Formula & Symmetry & Functional & Result \\
\hline
CrSeI & P21/m & rVV10 & Hill shear modulus 14.46 GPa; Hill-averaged Young's modulus 36.89 GPa; highest spin magnetic moment among all atomic sites 2.970 μB; Poisson's ratio (Hill) 0.276 \\
TaPd5Zn4 & P4/mmm & PET-MAD-S 1.6 (machine-learned potential) & Hill shear modulus 47.55 GPa; Hill-averaged Young's modulus 128.4 GPa; elastic stiffness coefficient c$_{11}$ 197.5 GPa; elastic stiffness coefficient c$_{12}$ 97.03 GPa; elastic stiffness coefficient c$_{13}$ 133.7 GPa; elastic stiffness coefficient c$_{33}$ 158.6 GPa \\
tetragonal Ag$_{8}$Al & I4/mmm & EAM (force field) & Hill shear modulus 29.80 GPa; Hill-averaged Young's modulus 81.32 GPa; elastic stiffness coefficient c$_{11}$ 151.3 GPa; elastic stiffness coefficient c$_{12}$ 60.06 GPa; elastic stiffness coefficient c$_{13}$ 88.76 GPa; elastic stiffness coefficient c$_{33}$ 121.5 GPa \\
monoclinic PtPdTe$_{2}$Se$_{2}$ & Pc & SevenNet-0 (machine-learned potential) & Hill shear modulus 7.62 GPa; Hill-averaged Young's modulus 22.14 GPa; Poisson's ratio (Hill) 0.453; longitudinal sound velocity v$_{l}$ (polycrystalline) 3.166 km s⁻¹; speed of sound (shear waves, polycrystal) 0.933 km s⁻¹; Θ$_{D}$ (elastic) 112.0 K \\